{"compound": "scheelite-type AgReO₄", "method": "HSE06, on the structure from r2SCAN+rVV10, of the electrons alone, at long wavelengths", "n (HSE06)": 2.016, "birefringence Δn calculated with HSE06": 0.003}
{"compound": "AgAlGeTe₄", "space_group": "I4̄", "method": "HSE06, on the structure from r2SCAN+rVV10, of the electrons alone, at long wavelengths", "n (HSE06)": 3.027, "birefringence Δn calculated with HSE06": 0.047}
{"compound": "La₂Zr₂O₇ pyrochlore", "method": "HSE06, on the structure from r2SCAN, of the electrons alone, at long wavelengths", "n (HSE06)": 2.044, "birefringence Δn calculated with HSE06": 0.000}
{"compound": "CrO(PO₄)", "space_group": "P4/n", "method": "HSE06, on the structure from r2SCAN+rVV10, of the electrons alone, at long wavelengths", "n (HSE06)": 1.988, "birefringence Δn calculated with HSE06": 0.159}
{"compound": "ordered InAs₀.₂₅P₀.₇₅", "space_group": "Amm2", "method": "HSE06, on the structure from r2SCANh, of the electrons alone, at long wavelengths", "n (HSE06)": 3.105, "birefringence Δn calculated with HSE06": 0.005}
{"compound": "Bi₂FeGaO₆", "space_group": "P1", "method": "HSE06, on the structure from r2SCAN+U, of the electrons alone, at long wavelengths", "n (HSE06)": 2.267, "birefringence Δn calculated with HSE06": 0.160}
{"compound": "Ba₃Ti₂O₇", "space_group": "I4/mmm", "method": "HSE06, on the structure from r2SCANh, of the electrons alone, at long wavelengths", "n (HSE06)": 2.163, "birefringence Δn calculated with HSE06": 0.033}
{"compound": "LaGeBO₅ stillwellite", "space_group": "P3₁", "method": "HSE06, on the structure from r2SCAN, of the electrons alone, at long wavelengths", "n (HSE06)": 1.817, "birefringence Δn calculated with HSE06": 0.036, "measured": "LaGeBO5 (phase not stated): refractive index = 1.8596 (single crystal, at 589.3 nm, along c, 296 K, undoped)"}
{"compound": "Mg₃VO₄", "space_group": "Pm3̄m", "method": "HSE06, on the structure from r2SCAN+U, of the electrons alone, at long wavelengths", "n (HSE06)": 1.873, "birefringence Δn calculated with HSE06": 0.000}
{"compound": "C3O6N8", "space_group": "P21212", "method": "HSE06, on the structure from r2SCAN+rVV10, of the electrons alone, at long wavelengths", "n (HSE06)": 1.631, "birefringence Δn calculated with HSE06": 0.129}
{"compound": "beta-HfMo₂O₈", "method": "HSE06, on the structure from r2SCANh, of the electrons alone, at long wavelengths", "n (HSE06)": 2.039, "birefringence Δn calculated with HSE06": 0.053}
{"compound": "Cs₂MnCl₄", "space_group": "I4/mmm", "method": "HSE06, on the structure from r2SCAN+U+rVV10, of the electrons alone, at long wavelengths", "n (HSE06)": 1.659, "birefringence Δn calculated with HSE06": 0.027}
{"compound": "zircon-type NbBO₄", "method": "HSE06, on the structure from r2SCAN+rVV10, of the electrons alone, at long wavelengths", "n (HSE06)": 2.245, "birefringence Δn calculated with HSE06": 0.000}
{"compound": "BiNi₂InO₆", "space_group": "R3", "method": "HSE06, on the structure from r2SCAN+U, of the electrons alone, at long wavelengths", "n (HSE06)": 2.285, "birefringence Δn calculated with HSE06": 0.066}
{"compound": "MgTiN₂", "space_group": "R3̄m", "method": "HSE06, on the structure from r2SCANh, of the electrons alone, at long wavelengths", "n (HSE06)": 2.924, "birefringence Δn calculated with HSE06": 0.632}
{"compound": "sillenite Bi₁₂TiO₂₀", "method": "HSE06, on the structure from r2SCANh, of the electrons alone, at long wavelengths", "n (HSE06)": 2.314, "birefringence Δn calculated with HSE06": 0.000, "measured": "refractive index = 2.65 (sillenite, single crystal, at 514 nm, 298 K)"}
{"compound": "Sc₃O₄Br", "space_group": "Cmcm", "method": "HSE06, on the structure from r2SCAN, of the electrons alone, at long wavelengths", "n (HSE06)": 2.028, "birefringence Δn calculated with HSE06": 0.028}
{"compound": "Zn2SnS4", "space_group": "I-42m", "method": "HSE06, on the structure from r2SCANh, of the electrons alone, at long wavelengths", "n (HSE06)": 2.304, "birefringence Δn calculated with HSE06": 0.058}
{"compound": "Sc₂In₄O₉", "space_group": "P3̄c1", "method": "HSE06, on the structure from r2SCANh, of the electrons alone, at long wavelengths", "n (HSE06)": 2.012, "birefringence Δn calculated with HSE06": 0.054}
{"compound": "Y₂BeO₄", "space_group": "Pnma", "method": "HSE06, on the structure from r2SCAN, of the electrons alone, at long wavelengths", "n (HSE06)": 1.832, "birefringence Δn calculated with HSE06": 0.027}
{"compound": "BeCdSi2As4", "space_group": "I-4", "method": "HSE06, on the structure from r2SCANh, of the electrons alone, at long wavelengths", "n (HSE06)": 3.174, "birefringence Δn calculated with HSE06": 0.038}